Simulation summary

FeDyO3 (Pnma, No. 62); r²SCANh (remark: in its own antiferromagnetic order; 4f moments left out); magnetic moment 0.00 μB per atom
GaMnFe2 (Fm-3m, No. 225); PBE+D3 (remark: in its own antiferromagnetic order); magnetic moment 0.00 μB per atom
alpha-Ca; vdW-DF-cx; magnetic moment 0.00 μB per atom
CsCl-type RuHf; PBE0; magnetic moment 0.00 μB per atom
gamma-Ni2SiO4; PBE0 (remark: in its own antiferromagnetic order); magnetic moment 0.00 μB per atom
spinel FeCr2S4 (Fd-3m); BEEF-vdW; magnetic moment 0.29 μB per atom [experiment: saturation moment per atom = 0.227 μB (spinel)]
Pb3Sc5 (P6_3/mcm, No. 193); r²SCAN+D3; magnetic moment 0.05 μB per atom
Mo10K3O30 (C2/m, No. 12); HSE06 hybrid DFT; magnetic moment 0.02 μB per atom
scacchite (MnCl2) (R-3m); B3LYP (remark: it relaxed far from the starting structure; in its own antiferromagnetic order); magnetic moment 0.00 μB per atom
Ga3Co (P4_2/mnm, No. 136); MS2; magnetic moment 0.00 μB per atom
Al2Fe3Si4 (Cmcm, No. 63); HSE06+D3; magnetic moment 0.00 μB per atom
rock-salt TiN (Fm-3m); GGA-PBE; magnetic moment 0.00 μB per atom
CrS (C2/c, No. 15); optB86b-vdW (remark: in its own antiferromagnetic order); magnetic moment 0.00 μB per atom
full-Heusler InTiNi2; PBE0; magnetic moment 0.26 μB per atom
CsCl-type RhHo; HSE06+D3 (remark: 4f moments left out); magnetic moment 0.00 μB per atom
schafarzikite (FeSb2O4); rev-vdW-DF2 (remark: in its own antiferromagnetic order); magnetic moment 0.00 μB per atom